{"compound": "bare Ir(111)", "system": "band of the skeletal bend at N bonded to two C and two Ir (mixed with the rock of CH3 bonded to N; the highest in wavenumber of 3 such; one mode per cell) at the reacting site before the step NMe2* + H* → HNMe2 (earlier: HNMe2 dissociates at a bond to H), 1.0 nm² cell", "method": "r²SCAN+rVV10", "remark": "such values missed their lab check in r2SCAN+rVV10", "harmonic wavenumber [cm-1]": 527, "harmonic wavenumber with D in place of H [cm-1]": 449}
{"compound": "unsupported (001) nanosheet comprising 6 cationic layers of m-HfO2 (P21/c)", "system": "2×1 cell, bare, doped with 1 Be for Hf and 1 O vacancy per 53 Å² cell, dopants in the outermost cation layer", "method": "r²SCAN on r²SCAN+rVV10 geometries", "remark": "not checked against measurements", "solution energy (taking up wurtzite BeO and giving off monoclinic HfO2) [eV per Be]": 0.491, "change on doping in the vacuum-level step (face near the dopants minus far face) [eV]": -0.20}
{"compound": "pristine Cu(111)", "system": "N atom (bonded to 2 C and Zr; N-C 1.45 Å, N-Zr 2.06 Å) of intact adsorbed Zr(NEtMe)4, coverage 0.67 per nm²", "method": "r²SCAN+rVV10", "height above the adsorbate-free surface's top heavy atom [Å]": 3.0}
{"compound": "aqueous HF-mediated cleavage of Si-O in SiF3-OAl(OH)3⁻, a cluster mimicking Al silicate", "system": "3 further explicit waters, etchant at 1 mol/L, associative path", "method": "PBE0-D3(BJ)/SMD//B3LYP-D4", "remark": "this method missed its lab check; the metal has fewer neighbors than in many solids, so may react far more easily than its film; the metal may hold too few waters; forms with a further bridge, which can be much lower, were left out", "Gibbs energy barrier at 25 °C (largest rise from the reactants or any minimum reached first) [kJ/mol]": 33.8, "log10 of the Eyring rate per bond in s⁻¹ (25 °C, 1 mol/L of etchant)": 6.9}
{"compound": "the gas-phase reaction Al(CH3)Br2 → AlBr + CH3Br", "method": "transition-state theory on ωB97M-V//PBE0-D3(BJ) with Lindemann falloff", "remark": "this method missed its lab check on main-group rates; the program warned about an electronic state", "log10 of the rate constant in s⁻¹ (300 °C, in 100 Pa of N2)": -24.5}
{"compound": "O_i defect in amorphous In-Ga-Zn oxide, cation ratio In:Ga:Zn = 10:1:1", "system": "at a site where it rests at charge 0 as a peroxide ion, with O bonded to In at 2.23 Å, In at 2.25 Å, and O bonded to Zn at 1.97 Å, In at 2.26 Å, In at 2.41 Å, Fermi level at the conduction band minimum, against ½O2", "method": "DFT-HSE06", "remark": "a learned potential made the glass; not checked against measurements, and a related check on crystals missed; one site in one model", "formation energy (charge -2) [eV]": 0.11}
{"compound": "Nb_5 on clean ZrN(100)", "system": "unreacted with the surface", "method": "DFT-PBEsol", "remark": "the same calculation in r2SCAN+rVV10 missed its lab check", "energy of the heaped or upright form less the flat-lying form [eV]": 0.08}
{"compound": "AlCl2(ads) on (Al,Ir)-terminated IrAl(110) with F preadsorbed at 11.7 nm⁻²", "system": "1.02 nm² cell", "method": "rev-vdW-DF2", "remark": "the surface itself rearranges; an adsorbed state may be short-lived; the layer has a lower arrangement that the search missed; may include a further rebuilding of the surface", "net Bader charge on the adsorbate [e]": 1.13, "work function change on adsorption [eV]": -0.35, "highest harmonic wavenumber of the adsorbate [cm-1]": 576}
{"compound": "alpha-quartz SiO2", "space_group": "P3221", "system": "Ge on Si's site next to interstitial Cu, in its lowest form at each charge", "method": "DFT-r2SCAN", "remark": "the supercell may bias an open shell's anisotropy; not checked against measurements", "lowest principal value of the elastic dipole (positive if it expands the crystal) (charge +2, Fermi level at the valence band top) [eV]": -1.9, "middle principal value of the elastic dipole (positive if it expands the crystal) (charge +2, Fermi level at the valence band top) [eV]": -0.6, "highest principal value of the elastic dipole (positive if it expands the crystal) (charge +2, Fermi level at the valence band top) [eV]": 4.6}
{"compound": "a-InGaO (In:Ga = 1:2)", "system": "O atom (bonded to 3 Ga; 2.91 Å from the defect) at an O vacancy (charge +2; the missing O was bonded to 3 Ga; nearest metals Ga at 2.1 Å, Ga at 2.4 Å, Ga at 2.5 Å, In at 3.2 Å and Ga at 3.3 Å)", "method": "HSE06 on r²SCAN geometries", "remark": "such values missed their lab check; a learned potential made the glass", "quadrupole coupling C_Q of ¹⁷O [MHz]": 5.43}
{"compound": "the gas-phase dissociative electron attachment e⁻ + LaCl3(CO) → LaCl2(CO) + Cl⁻", "method": "ωB97M-V//ωB97X-D3(BJ)", "remark": "not checked against measurements", "thermochemical threshold energy at 0 K [eV]": 1.41}
{"compound": "reaction MoH2Cp2* → MoH2(Cp)* + (Cp)* on Si-terminated tetragonal MoSi2(112) precovered with 6.1 Cl per nm²", "system": "1.65 nm² cell", "method": "optB88-vdW//rev-vdW-DF2", "remark": "the same calculation in rev-vdW-DF2 missed its lab check on clean surfaces' barriers; the surface itself rearranges; the layer rearranges into a higher form than its reference, and a lower one may exist; the search may have missed a lower arrangement of the layer; may include a further rebuilding of the surface; DFT didn't follow the whole path", "energy of the transition state relative to the gas-phase reactant [eV]": 1.55}
{"compound": "fluorinated monoclinic HfO2(-111), with 18.3 F per nm²", "system": "surface F atom (bonded to 2 Hf; 0.3 Å below the adsorbate-free surface's top heavy atom; one of 2 alike) beside intact adsorbed MgCp2, coverage 0.76 per nm²", "method": "r²SCAN ΔSCF on r²SCAN+rVV10 geometries", "remark": "its lab check passed, but had no case like this; the surface is metastable, as it has a lower form; partly dissociated, with a bond stretched by over 18%; a bond of the surface opens", "core-level F 1s binding energy (from the vacuum level of the adsorbate-free surface, calibrated to one measured line) [eV]": 692.09}
{"compound": "hydroxylated anatase TiO2(001), with 4.7 terminal OH per nm²", "system": "surface O atom (bonded to Ti, and to Ti of the adsorbate; 0.1 Å above the adsorbate-free surface's top heavy atom; one of 2 alike) beside the adsorbed product of the step O-H* + O-Ti(C5H5)(NMe2)2* → (O)2Ti(C5H5)(NMe2)* + HNMe2 (earlier: TiCp(NMe2)3 binds at O-H and loses NMe2 as HNMe2), coverage 0.78 per nm²", "method": "r²SCAN on r²SCAN+rVV10 geometries", "remark": "the real surface's full reconstruction is left out; the product may have lower forms", "Bader charge of O (ground state) [e]": -1.09, "Bader charge of O (with the core hole, counting its charge) [e]": -0.70}
{"compound": "GaSb (F-43m) with C on 1.56% of the Sb sites (2.7×10²⁰ cm⁻³)", "system": "periodic array of neutral dopants, at the undoped r2SCAN+rVV10 lattice, no spin-orbit coupling", "method": "TASK on r²SCAN geometries", "remark": "the same calculation in HSE06 missed its lab check", "rise of the absorption edge [eV]": 0.194, "optical effective mass of the holes [m_e]": 0.300, "unscreened plasma energy [eV]": 1.12}
{"compound": "one Ar atom on unsupported pristine monolayer WSe2 in the 1H phase", "method": "transition-state theory on r²SCAN+rVV10", "remark": "not checked against measurements; bonds of the sheet break open; new bonds form within the sheet; assumes that the spin changes freely; rough, by a factor of ten or more; no tunnelling", "log10 of the rate of crossing the barrier through the sheet in s⁻¹ (per opening, from the gas at 1 bar, 25 °C)": -165.1, "log10 of the prefactor for crossing the barrier through the sheet in s⁻¹ (per opening, from the gas at 1 bar, 25 °C)": 5.5, "log10 of the rate of crossing the barrier through the sheet in s⁻¹ (per opening, from the gas at 1 bar, 400 °C)": -69.8, "log10 of the prefactor for crossing the barrier through the sheet in s⁻¹ (per opening, from the gas at 1 bar, 400 °C)": 5.7}
{"compound": "niobium subnitride (Nb2N)", "space_group": "P-31m", "system": "chlorine trapped by the nitrogen vacancy, the lowest of the inequivalent N sites, Cl next to 6 Nb, including the vacancy's formation, Cl taken from Cl2 gas, removed N referred to the pure element", "method": "RPBE on rescaled r²SCAN geometries", "remark": "not checked against measurements", "solution energy (without zero-point energy) [eV]": 4.94, "solution energy (with zero-point energy from r2SCAN) [eV]": 4.99}
{"compound": "(0001)-oriented LaF3 surface", "system": "ligand transfer F* + Al(CH3)2(OCH3) → OCH3* + AlF(CH3)2, which hands OCH3 to a top La atom (originally bonded to 9 F), 1.33 nm² cell", "method": "HSE06-D3(BJ)//r²SCAN+rVV10", "remark": "r2SCAN+rVV10 missed its lab check on barriers; a higher saddle may lie on the way; a lower path may exist; other bonds change too", "activation barrier (from the adsorbed state) [eV]": 1.27, "transition-state energy (relative to the separated reactants) [eV]": -1.07, "reverse barrier (from the adsorbed products) [eV]": 1.05, "overall barrier (largest rise from any state to a later one, desorption included) [eV]": 2.25}
{"compound": "amorphous mixed oxide of indium, gallium and zinc in the atomic proportions 3:2:1", "system": "hydroxyl's O at an O vacancy holding two H (charge +2)", "method": "HSE06 ΔSCF on r²SCAN geometries", "remark": "a learned potential made the glass; without the cell's charged background, about 0.2 eV higher per unit of positive charge", "core-level O 1s binding-energy shift (relative to its element's mean in the defect-free film, mean over 8 sites) [eV]": 1.68, "core-level O 1s binding-energy shift (relative to its element's mean in the defect-free film, lowest of 8 sites) [eV]": 1.00, "core-level O 1s binding-energy shift (relative to its element's mean in the defect-free film, highest of 8 sites) [eV]": 2.03, "core-level O 1s binding-energy shift (relative to its element's mean in the defect-free film, mean over the 3 sites where it's bonded to 2 In and 1 Ga) [eV]": 1.62, "core-level O 1s binding-energy shift (relative to its element's mean in the defect-free film, mean over the 4 sites where it's bonded to 1 In and 1 Ga) [eV]": 1.89}
{"compound": "SiH3Cl adsorbed on the Ni/Si-terminated (111) surface of NiSi at an acetylacetonate precoverage of 1.9 nm⁻²", "system": "1.54 nm² cell, acac: acetylacetonate", "method": "rev-vdW-DF2", "remark": "this method missed its lab check on clean surfaces; the clean surface's cell may differ in width", "change in adsorption energy from the clean surface (positive if weaker) [eV]": -0.11}
{"compound": "Ta at the Σ5 (310)[001] symmetric tilt grain boundary in bcc W", "system": "substituting for W, 1.26 solute atoms per nm²", "method": "r²SCAN + Landauer transport", "remark": "this method missed its lab check on pure metals' clean boundaries; may not be converged", "specific resistance added to the clean boundary's [fΩ m²]": 0.050, "specific resistance [fΩ m²]": 1.19, "mean electron reflection probability [%]": 50.8, "Landauer conductance per area [×10¹⁵ S/m²]": 0.4278}
{"compound": "aqueous cleavage of the Si-O bond of Si(CH3)2-O in the ring Si(CH3)2O(SiH2O)2 (a cluster model of a low-k organosilicate) by H3PO4", "system": "3 further explicit waters, etchant at 1 mol/L, direct path with no adduct", "method": "ωB97M-V/SMD//B3LYP-D4", "remark": "this method missed its lab check", "gas-phase electronic part of the Gibbs energy barrier at 25 °C [kJ/mol]": -12.7, "continuum solvation part of the Gibbs energy barrier at 25 °C [kJ/mol]": 50.4, "zero-point part of the Gibbs energy barrier at 25 °C [kJ/mol]": 1.0, "thermal enthalpy part of the Gibbs energy barrier at 25 °C [kJ/mol]": -2.1, "entropic (-TΔS) part of the Gibbs energy barrier at 25 °C [kJ/mol]": 62.0}
{"compound": "polar orthorhombic (Pca21) ZrO2 with Sr on 6.25% of the cation sites and compensating vacancies on 3.12% of the O sites", "system": "(111) film at -2% biaxial strain, one quasi-random Zr30Sr2O62 cell, uniform polarization reversal with oxygen crossing the cation planes, through Pbcm", "method": "DFT-PBEsol", "remark": "the same calculation in r2SCAN+rVV10 missed its lab check; real films switch at far lower fields", "intrinsic coercive field from the path's steepest slope (forward) [MV/cm]": 13.5, "intrinsic coercive field from the path's steepest slope (backward) [MV/cm]": 16.0}
{"compound": "a-InZnO (In:Zn = 5:1)", "system": "O atom (bonded to 3 In and 1 Zn; 2.96 Å from the defect) at an O vacancy with one H 2.8 Å away (charge -1; as H on metal; the missing O was bonded to 3 In; the metals nearest to the vacant site are In at 1.5 Å, In at 1.9 Å, In at 2.3 Å, In at 2.8 Å and In at 3.4 Å)", "method": "LAK on r²SCAN geometries", "remark": "such values missed their lab check; a learned potential made the glass; metals trap two of the electrons, and in HSE06 such forms are almost never as stable as charge +1", "quadrupole coupling C_Q of ¹⁷O [MHz]": -2.66}
{"compound": "ordered AlSb0.5As0.5", "space_group": "P-4m2", "system": "K interstitial (K_i), an ordered alloy", "method": "DD-RSH-CAM", "remark": "a lower state may be missing; this method missed its lab check", "highest stable charge [e]": 1, "lowest stable charge [e]": 0.00}
{"compound": "clean Si(001)-(2×1) under +1.5% biaxial strain", "system": "neutral N atom on Si's site, 2.44 nm² cell", "method": "rev-vdW-DF2//r²SCAN+rVV10", "remark": "r2SCAN+rVV10 missed its lab check; includes a rearrangement of the surface; the dopant has lost some of that site's bonds", "segregation energy from the ninth atomic layer to the second atomic layer (negative if favourable) [eV]": -1.01}
{"compound": "aqueous complexation reaction [Co(H2O)6]3+ + C3H4N2 = [Co(C3H4N2)(H2O)5]3+ + H2O", "system": "ligand, in any protonation state: imidazole", "method": "r²SCAN-D4/SMD//B3LYP-D4 with 12 explicit outer waters", "remark": "the same calculation in ωB97M-V/SMD missed its lab check; the method's mean absolute error on like measurements is 2.9 log units; a species may have a lower form", "log10 of the binding constant at 25 °C": 11.0}
{"compound": "titanium diboride (TiB2)", "space_group": "P6/mmm", "system": "Bi diffusion via vacancies, on Ti's site, paired with a vacancy of Ti", "method": "DFT-r2SCAN", "remark": "this method missed its lab check; may not be converged with the cell's size; an upper bound", "activation energy of diffusion at a fixed vacancy concentration [eV]": 4.74}
{"compound": "pristine Ta(110)", "system": "C atom (in C5H12AlO; bonded to 3 H and C) of reacted AlMe2(OiPr) (split into C5H12AlO (on Ta) and H (on Ta)), coverage 0.81 per nm²", "method": "r²SCAN ΔSCF on r²SCAN+rVV10 geometries", "remark": "its lab check passed, but had no case like this; other products may be lower", "core-level C 1s binding energy (from the Fermi level, calibrated to one measured line) [eV]": 285.22}
{"compound": "amorphous mixed oxide of indium, gallium and zinc in the atomic proportions 2:1:3", "system": "O atom (bonded to 2 In and 2 Zn; 3.59 Å from the defect) at an O vacancy (charge 0; the missing O was bonded to 3 In and 1 Zn; nearest metals In at 2.2 Å, In at 2.3 Å, Zn at 2.4 Å, Zn at 3.2 Å and Zn at 3.2 Å)", "method": "LAK on r²SCAN geometries", "remark": "such values missed their lab check; a learned potential made the glass; it may ionize in a larger cell; includes a lasting rearrangement of the glass; the sign means little, as η is near 1", "quadrupole coupling C_Q of ¹⁷O [MHz]": 3.24}
{"compound": "2H-WSe2 (P63/mmc) substitutionally doped with manganese to 6.7×10²⁰ cm⁻³ (4.17% of the tungsten sites)", "system": "bulk layered crystal, periodic array of neutral dopants, at the undoped r2SCAN+rVV10 lattice, site symmetry mm2, no spin-orbit coupling", "method": "r²SCAN on r²SCAN+rVV10 geometries", "remark": "not checked against measurements; another form is close in energy, and other methods may prefer it; one dopant per cell can't show mixed charge states", "number of free carriers per dopant in the host's bands": 0.00}
{"compound": "β-gallia", "system": "Zn replacing Ga complexed with Fe replacing Ga (Zn_Ga–Fe_Ga), charge +1, spin 3/2, on the Ga site with 4 O at a mean 1.84 Å and the Ga site with 6 O at a mean 2.00 Å, about C1 symmetry, nucleus: Ga with 6 O at 1.91 to 2.16 Å, 3.09 Å from the atom with the most spin", "method": "PBEsol on HSE06 geometries", "remark": "the ground state is unsure", "net spin on the atom (in its Voronoi cell) [electrons]": 0.009}